DFT results

## rhombohedral MgZnSnGeO6 in R3, no. 146
PW91 results
remark: doubtful: it includes the strain energy of another functional's geometry
heat of formation: -1.83 eV per atom

## Hf6TaB7 in C2/m
PET-OMat-S (machine-learned potential) results
heat of formation: -0.45 eV per atom

## orthorhombic TbEu2Co3Pb in Cmcm, no. 63
PBE+U results
heat of formation: -0.03 eV per atom

## orthorhombic CaSrRu2O6 in Imm2, no. 44
SevenNet-l3i5 (machine-learned potential) results
heat of formation: -1.77 eV per atom

## Ag3AlGa2S3Se3 in Cm
r2SCAN meta-GGA results
remark: doubtful: it includes the strain energy of another functional's geometry
heat of formation: -0.29 eV per atom

## tetragonal Fe2CoNi2 in I4mm, no. 107
revTPSS results
remark: doubtful: it includes the strain energy of another functional's geometry
heat of formation: 0.01 eV per atom

## tetragonal Ti2Ru3RhAl2 in P4/mmm, no. 123
r2SCAN meta-GGA results
heat of formation: -0.87 eV per atom

## AlB2-type TaB2
DFT (PBEsol) results
heat of formation: -0.70 eV per atom
expt.: formation enthalpy -209.2 kJ/mol (hexagonal, 298 K)

## LaGeSi in I-4m2
MACE-MPA-0 (machine-learned potential) results
heat of formation: -0.66 eV per atom

## tetragonal Ba2ZrPbO6 in P4/mmm, no. 123
DFT (PBEsol) results
heat of formation: -2.57 eV per atom

## monoclinic SnSiO4 in P21, no. 4
r2SCAN meta-GGA results
remark: doubtful: it includes the strain energy of another functional's geometry
heat of formation: -2.26 eV per atom

## monoclinic In5AlP6 in Cm, no. 8
PBE+D3 results
remark: doubtful: it includes the strain energy of another functional's geometry
heat of formation: -0.34 eV per atom

## orthorhombic Sr2TeCl2 in Ibam, no. 72
DFT (PBE) results
heat of formation: -2.05 eV per atom

## rhombohedral SnSiO3 in R32, no. 155
r2SCAN meta-GGA results
remark: doubtful: it includes the strain energy of another functional's geometry
heat of formation: -1.78 eV per atom

## orthorhombic MgCd2STe2 in Imm2, no. 44
DFT (PBE) results
heat of formation: -0.68 eV per atom

## tetragonal CdPb4Se5 in I-4m2, no. 119
DFT (PBE) results
heat of formation: -0.42 eV per atom

## tetragonal PtTe in P42/mmc, no. 131
WC results
heat of formation: 0.08 eV per atom

## NbPtSe4 in P2/m
PBE+D3(BJ) results
heat of formation: -0.44 eV per atom

## HfTaTi2Si4 in Pmmm
DFT (PBE) results
remark: doubtful: it includes the strain energy of another functional's geometry
heat of formation: -0.43 eV per atom

## monoclinic GaAlO3 in Cm, no. 8
DFT (PBEsol) results
heat of formation: -2.53 eV per atom

## NbCo2 in Fd-3m
LAK results
remark: doubtful: it includes the strain energy of another functional's geometry
heat of formation: 0.30 eV per atom
expt.: formation enthalpy -13.7 kcal/mol (298 K)

## WAs2 in I4/mmm
PBE+D3(BJ) results
heat of formation: 0.19 eV per atom

## cubic Ca4GeBr4 in P-43m, no. 215
PET-OMat-S (machine-learned potential) results
heat of formation: -1.42 eV per atom

## Al8P2As3Sb3 in P3m1
r2SCAN meta-GGA results
remark: doubtful: it includes the strain energy of another functional's geometry
heat of formation: -0.46 eV per atom